Computed values

SiGe (space group F-43m) doped with 3.7×10²⁰ cm⁻³ B occupying 1.56% of the Ge sublattice (ordered alloy, periodically repeated neutral dopants, lattice constants fixed at the undoped r2SCAN values, no SOC) was studied in r²SCAN (remark: not checked against measurements), where its E_VBM − EF (pristine host, rigid bands, equal hole concentration) equals 0.190 eV and its Fermi-level density of states N(EF) for the same number of holes in rigid host bands equals 3e+21 per eV per cm³.

Within LAK on r2SCAN+rVV10 geometries, 2H-MoSe2 (P63/mmc) with P on 2.08% of the Se sites (6.7×10²⁰ cm⁻³) (bulk layered crystal, periodic array of neutral dopants, at the undoped r2SCAN+rVV10 lattice, no spin-orbit coupling) (remark: not checked against measurements) is found to have an E_VBM − EF (pristine host, rigid bands, equal hole concentration) of 0.292 eV and a Fermi-level density of states N(EF) for the same number of holes in rigid host bands of 3.9e+21 per eV per cm³.

Within TASK on r2SCAN geometries, GaAs (space group F-43m) doped with 8.1×10²⁰ cm⁻³ Ge occupying 3.7% of the As sublattice (neutral dopants in a periodic supercell, undoped r2SCAN lattice parameters, without SOC) (remark: not checked against measurements) is found to have a height of the valence-band maximum (VBM) above the Fermi energy of 0.260 eV and a conduction band minimum relative to the Fermi level of 1.703 eV.

SiGe (F-43m) with B on 3.7% of the Si sites (8.7×10²⁰ cm⁻³) (ordered alloy, periodic array of neutral dopants, at the undoped r2SCAN lattice, no spin-orbit coupling) was studied in TASK on r2SCAN geometries (remark: not checked against measurements), where its VBM position above EF in the charged, jellium-compensated undoped cell with the same hole count equals 0.364 eV.

Within HSE06 on r2SCAN+rVV10 geometries, W-site-doped 2H-WSe2 (P63/mmc) with an atomic ratio Ta/(W + Ta) of 4.17% (6.7×10²⁰ cm⁻³) (periodically doped bulk layered solid, neutral dopants, cell held at the pristine r2SCAN+rVV10 size and shape, no spin-orbit interaction) (remark: not checked against measurements) is found to have an E_VBM − EF (pristine host, rigid bands, equal hole concentration) of 0.295 eV and a Fermi-level density of states N(EF) for the same number of holes in rigid host bands of 5.2e+21 per eV per cm³.

Within TASK on r2SCAN geometries, SiGe (space group F-43m) doped with 2.2×10²⁰ cm⁻³ In occupying 0.926% of the Ge sublattice (ordered alloy, periodically repeated neutral dopants, lattice constants fixed at the undoped r2SCAN values, no SOC) (remark: not checked against measurements) is found to have an E_VBM − EF (pristine host, rigid bands, equal hole concentration) of 0.153 eV and a Fermi-level density of states N(EF) for the same number of holes in rigid host bands of 2.2e+21 per eV per cm³.

W-site-doped 2H-WSe2 (P63/mmc) with an atomic ratio Ta/(W + Ta) of 2% (3.2×10²⁰ cm⁻³) (periodically doped bulk layered solid, neutral dopants, cell held at the pristine r2SCAN+rVV10 size and shape, no spin-orbit interaction) was studied in TASK on r2SCAN+rVV10 geometries (remark: not checked against measurements; the sampled k-points may miss some valleys), where its height of the valence-band maximum (VBM) above the Fermi energy equals 0.182 eV and its conduction band minimum relative to the Fermi level equals 1.546 eV.

InP (F-43m) with Ge on 3.7% of the P sites (7.3×10²⁰ cm⁻³) (periodic array of neutral dopants, at the undoped r2SCAN+rVV10 lattice, no spin-orbit coupling) was studied in r²SCAN (remark: not checked against measurements), where its VBM position above EF in the charged, jellium-compensated undoped cell with the same hole count equals 0.195 eV.

heavily doped Ge (Fd-3m) with In substituting for 1.56% of the host atoms (6.8×10²⁰ cm⁻³) (periodically repeated neutral dopants, lattice constants fixed at the undoped r2SCAN values, no SOC, L-point conduction band edge) was studied in r²SCAN (remark: not checked against measurements), where its height of the valence-band maximum (VBM) above the Fermi energy equals 0.313 eV and its conduction band minimum relative to the Fermi level equals 0.691 eV.

Within TASK on r2SCAN geometries, SiGe (space group F-43m) doped with 2.2×10²⁰ cm⁻³ Al occupying 0.926% of the Si sublattice (ordered alloy, periodically repeated neutral dopants, lattice constants fixed at the undoped r2SCAN values, no SOC) (remark: not checked against measurements) is found to have a height of the valence-band maximum (VBM) above the Fermi energy of 0.148 eV and a conduction band minimum relative to the Fermi level of 1.231 eV.

Within r²SCAN, SiGe (space group F-43m) doped with 3.7×10²⁰ cm⁻³ Ga occupying 1.56% of the Ge sublattice (ordered alloy, periodically repeated neutral dopants, lattice constants fixed at the undoped r2SCAN values, no SOC) (remark: not checked against measurements) is found to have a VBM position above EF in the charged, jellium-compensated undoped cell with the same hole count of 0.190 eV.

Within TASK on r2SCAN+rVV10 geometries, 2H-MoSe2 (P63/mmc) with Ta on 3.12% of the Mo sites (5.0×10²⁰ cm⁻³) (bulk layered crystal, periodic array of neutral dopants, at the undoped r2SCAN+rVV10 lattice, no spin-orbit coupling) (remark: not checked against measurements) is found to have an E_VBM − EF (pristine host, rigid bands, equal hole concentration) of 0.254 eV and a Fermi-level density of states N(EF) for the same number of holes in rigid host bands of 3.1e+21 per eV per cm³.

Si3Ge (space group P-4m2) in which Al replaces 3.12% of the Ge atoms (3.8×10²⁰ cm⁻³) (ordered alloy, periodically repeated neutral dopants, lattice constants fixed at the undoped r2SCAN values, no SOC) was studied in r²SCAN (remark: not checked against measurements), where its VBM position above EF in the charged, jellium-compensated undoped cell with the same hole count equals 0.187 eV.

Within HSE06 on r2SCAN geometries, B-doped 4H-SiC (P6₃mc, 1.0×10²¹ cm⁻³, 2.08% of Si sites substituted) (ordered array of neutral impurities on hexagonal (h) sites, 4 nearest-neighbor C, pure host's r2SCAN lattice, local symmetry 3m, spin-orbit coupling neglected) (remark: not checked against measurements; another form is close in energy, and other methods may prefer it) is found to have a VBM position above EF in the charged, jellium-compensated undoped cell with the same hole count of 0.183 eV.

4H-SiC (P63mc) with Al on 2.08% of the Si sites (1.0×10²¹ cm⁻³) (periodic array of neutral dopants, site beside 4 C (hexagonal), at the undoped r2SCAN lattice, site symmetry 3m, no spin-orbit coupling) was studied in TASK on r2SCAN geometries (remark: not checked against measurements; another form is close in energy, and other methods may prefer it), where its E_VBM − EF (pristine host, rigid bands, equal hole concentration) equals 0.168 eV and its Fermi-level density of states N(EF) for the same number of holes in rigid host bands equals 9e+21 per eV per cm³.

SiGe (space group F-43m) doped with 3.7×10²⁰ cm⁻³ Al occupying 1.56% of the Ge sublattice (ordered alloy, periodically repeated neutral dopants, lattice constants fixed at the undoped r2SCAN values, no SOC) was studied in r²SCAN (remark: not checked against measurements), where its VBM position above EF in the charged, jellium-compensated undoped cell with the same hole count equals 0.190 eV.

V-substituted 2H-WS2 (P63/mmc, 12.5% of the W sublattice, 2.3×10²¹ dopants/cm³) (periodically doped bulk layered solid, neutral dopants, cell held at the pristine r2SCAN+rVV10 size and shape, no spin-orbit interaction) was studied in r2SCAN on r2SCAN+rVV10 geometries (remark: not checked against measurements), where its E_VBM − EF (pristine host, rigid bands, equal hole concentration) equals 0.729 eV and its Fermi-level density of states N(EF) for the same number of holes in rigid host bands equals 9.6e+21 per eV per cm³.

W-site-doped 2H-WS2 (P63/mmc) with an atomic ratio Nb/(W + Nb) of 4.17% (7.7×10²⁰ cm⁻³) (periodically doped bulk layered solid, neutral dopants, cell held at the pristine r2SCAN+rVV10 size and shape, no spin-orbit interaction) was studied in r2SCAN on r2SCAN+rVV10 geometries (remark: not checked against measurements), where its height of the valence-band maximum (VBM) above the Fermi energy equals 0.400 eV and its conduction band minimum relative to the Fermi level equals 1.504 eV.

Within LAK on r2SCAN geometries, heavily doped Ge (Fd-3m) with Ga substituting for 1.56% of the host atoms (6.8×10²⁰ cm⁻³) (periodically repeated neutral dopants, lattice constants fixed at the undoped r2SCAN values, no SOC, L-point conduction band edge) (remark: not checked against measurements) is found to have a height of the valence-band maximum (VBM) above the Fermi energy of 0.316 eV and a conduction band minimum relative to the Fermi level of 1.036 eV.

Within TASK on r2SCAN geometries, GaAs (F-43m) with Zn on 3.12% of the Ga sites (6.9×10²⁰ cm⁻³) (periodic array of neutral dopants, at the undoped r2SCAN lattice, no spin-orbit coupling) (remark: not checked against measurements) is found to have a VBM position above EF in the charged, jellium-compensated undoped cell with the same hole count of 0.235 eV.

magnesium-doped P6₃mc GaN with 1.39% substitution on the gallium sublattice (6.1×10²⁰ dopant atoms/cm³) (neutral dopants in a periodic supercell, undoped r2SCAN lattice parameters, without SOC) was studied in LAK on r2SCAN geometries (remark: not checked against measurements), where its height of the valence-band maximum (VBM) above the Fermi energy equals 0.087 eV and its conduction band minimum relative to the Fermi level equals 2.791 eV.

SiGe (F-43m) with In on 3.7% of the Ge sites (8.7×10²⁰ cm⁻³) (ordered alloy, periodic array of neutral dopants, at the undoped r2SCAN lattice, no spin-orbit coupling) was studied in r²SCAN (remark: not checked against measurements), where its VBM position above EF in the charged, jellium-compensated undoped cell with the same hole count equals 0.328 eV.

Within LAK on r2SCAN geometries, SiGe (space group F-43m) doped with 7.3×10²⁰ cm⁻³ B occupying 3.12% of the Si sublattice (ordered alloy, periodically repeated neutral dopants, lattice constants fixed at the undoped r2SCAN values, no SOC) (remark: not checked against measurements) is found to have a VBM position above EF in the charged, jellium-compensated undoped cell with the same hole count of 0.289 eV.

Within TASK on r2SCAN geometries, SiGe (F-43m) with Ga on 3.7% of the Si sites (8.7×10²⁰ cm⁻³) (ordered alloy, periodic array of neutral dopants, at the undoped r2SCAN lattice, no spin-orbit coupling) (remark: not checked against measurements) is found to have a VBM position above EF in the charged, jellium-compensated undoped cell with the same hole count of 0.364 eV.